r2SCAN+rVV10 run on MoC (10−10) with a W (110) overlayer finished: ideal work of separation (W_sep) = 6.13 J/m², work of adhesion (capped at twice the metal surface energy) = 6.13 J/m², Young's contact angle = 56 °, interlayer distance at the interface = 1.56 Å